DFT results

Calculations on gaseous Cu(OH) (name: hydroxocopper) with binary-encounter-Bethe (BEB) theory on Hartree-Fock orbitals with an ωB97M-V threshold (remark: not checked against measurements; Hartree-Fock's electronic state may differ from DFT's) yield a total ionisation cross section σ_ion for 70 eV electrons of 5.14 Å², a total ionisation cross section σ_ion for 100 eV electrons of 5.41 Å², a total ionisation cross section σ_ion for 200 eV electrons of 5.08 Å², a total ionisation cross section σ_ion for 500 eV electrons of 3.57 Å² and a total ionisation cross section σ_ion for 1000 eV electrons of 2.36 Å².
Calculations on the C–B complex (C_Si–B_Si) in alpha-quartz silicon dioxide (charge 0, spin 1/2, about C1 symmetry, nucleus: O with 1 Si at 1.66 Å, with the most spin) with r²SCAN on HSE06 geometries yield an electric quadrupole interaction constant eQV_zz/h of O-17 of -15.7 MHz and a net spin within the atom's Voronoi cell of 0.917 electrons.
With r²SCAN+rVV10, we obtain for the reaction Mo(NMe2)4 → Mo(NMe2)3* + NMe2* (Mo(NMe2)4 = tetrakis(dimethylamido)molybdenum) at a full inhibitor layer of acetylacetone (enol) (bound by Hacac → C5H7O2* + ½ H2; 2.7 per nm²), less one molecule per cell, on bare W(110) (1.48 nm² cell) (remark: not checked against measurements; from a constrained structure, not a true saddle; the top may be a constrained point on the way into the layer) a transition-state energy relative to the separated reactants of 0.07 eV and an E_TS(inhibited) − E_TS(uninhibited), each at its best site of 4.88 eV.
With PBEsol, we obtain for Al at the Σ13 (31-40)[0001] symmetric tilt grain boundary in hcp Ru (one solute atom per 0.83 nm²) (remark: only its sign in r2SCAN was checked against measurements) a change in Griffith work of interfacial separation per solute atom (Rice-Wang, negative if embrittling), solute at the energetically preferred site on either fracture surface of -0.84 eV.
With DD-r²SCAN, we obtain for the vacancy–C complex (Va_N–C_N) in boron nitride (space group F4̄3m) (in its lowest form at each charge) (remark: not checked against measurements) a minimum principal component of the elastic dipole tensor, charge state +2, Fermi level at the valence band maximum (positive for expansion) of 10.6 eV, an elastic dipole P_mid (intermediate eigenvalue, positive for outward expansion of the crystal), charge +2, E_F = VBM of 16.2 eV and a largest principal value of the elastic dipole tensor in charge state +2 with the Fermi level at the VBM (positive for lattice expansion) of 19.6 eV.
With rev-vdW-DF2, we obtain for the band of the symmetric Si-H stretch of SiH3 bonded to Ge (one mode per cell) at the reacting site after the step SiH4(g) → SiH3* + H* (at the two atoms of one dimer (bare Ge and bare Ge)) on otherwise H-covered Si(001)-2×1 (2.4 nm² cell) (remark: the product may have lower forms) an average length of the bonds undergoing the stretching vibration of 1.496 Å.
Calculations on Mg-doped orthorhombic Pbcn HfO₂ with 3.12% of cation sites doped and charge-compensating O vacancies on 1.56% of O sites (clamped to the polar phase's (001) plane at 0% biaxial strain, in its own lowest orientation, one quasi-random Hf31MgO63 cell) with r²SCAN+rVV10 (remark: not checked against measurements) yield a film energy relative to the polar orthorhombic phase (Pca2_1) film of 91.4 meV per formula unit.
With ωB97X-D3(BJ), we obtain for gaseous Mo(NtBu)Me2⁺ (doublet, cation of: (tert-butylimido)dimethylmolybdenum) a ZPVE of 5.389 eV.
Calculations on the aqueous reaction of H₃PO₄ with Si(OH)₂F–NHSiH₃ (a molecular model of silicon nitride) to cleave the Si–N linkage (3 further explicit waters, etchant at 1 mol/L, associative path) with B3LYP-D4/C-PCM (remark: this method missed its lab check; ωB97M-V's Si-N barriers are far below those from measured etch rates) yield a Gibbs energy change at 25 °C on going from the structure at the foot of the ωB97M-V barrier to the one at its top of 29.1 kJ/mol.
Calculations on an ordered monolayer of the carboxylic acid C3H6O2 (R-COOH → RCOO* + H*, R = ethyl, H* on a surface anion) on adsorbate-free α-Al₂O₃(0001) (5.11 molecules per nm², 1 per cell) with rev-vdW-DF2 (remark: not checked against measurements) yield an average reaction energy per adsorbate (uncoated surface and gas as reference, negative = favourable) of -2.30 eV and a SAM formation energy per area vs the unfunctionalized surface and gas-phase precursor (favorable when negative) of -11.8 eV/nm².
With RPBE, we obtain for B20 PtAl (remark: not checked against measurements) a (ħω_p)² of 8.45 eV².
With r²SCAN+rVV10, we obtain for one adsorbed Si atom on an Cu(111) substrate a shortest distance to an Cu atom at the transition state of the lowest-barrier hop of 2.23 Å, a height h at the TS of the most favorable hop, above the top atom of the clean surface of 1.69 Å, a q_Bader at the saddle point of the easiest hop of 0.32 e and an adatom spin moment magnitude (Hirshfeld) at the lowest-barrier hopping saddle point of 0.00 μ_B.